DFT results

Compound & Symmetry & Method & Remark & Result \\
\hline
cubic Fe1 La2 Pd6 & No. 225 & r2SCAN & - & largest atomic moment 3.05 μB; magnetisation 0.00 T; size of the spin polarisation at Fermi level 0.00 %; lead of parallel spins over the best other order -17 meV per magnetic atom \\
NiMo2O7 & P21212 & r2SCAN+U & - & largest atomic moment 1.65 μB; magnetisation 0.00 T; lead of parallel spins over the best other order -3 meV per magnetic atom \\
rhombohedral N4 Yb4 Zr1 & No. 166 & r2SCAN & the magnetic order is undecided & largest atomic moment 0.48 μB; magnetisation 0.00 T; size of the spin polarisation at Fermi level 0.00 % \\
triclinic S3 Sn1 Ta1 & No. 1 & r2SCAN+rVV10 & - & largest atomic moment 0.28 μB; magnetisation 0.00 T; size of the spin polarisation at Fermi level 0.00 %; lead of parallel spins over the best other order -9 meV per magnetic atom \\
GaV3O8 & Cm & r2SCAN+U+rVV10 & the magnetic order is undecided & largest atomic moment 0.86 μB; magnetisation 0.17 T; lead of parallel spins over the best other order 1 meV per magnetic atom \\
monoclinic Co5 Cu1 K1 Li8 O20 Si5 & No. 9 & r2SCAN+U & - & largest atomic moment 2.52 μB; magnetisation 0.00 T; lead of parallel spins over the best other order -4 meV per magnetic atom \\
trigonal Ba6 Cs1 O18 Ru4 Ti1 & No. 164 & PBEsol & the magnetic order is undecided & largest atomic moment 0.94 μB; magnetisation 0.00 T; size of the spin polarisation at Fermi level 0.00 % \\
monoclinic Co1 Cu4 Ni3 V4 & No. 10 & r2SCAN & the magnetic order is undecided & largest atomic moment 0.63 μB; magnetisation 0.00 T; size of the spin polarisation at Fermi level 0.00 %; lead of parallel spins over the best other order -4 meV per magnetic atom \\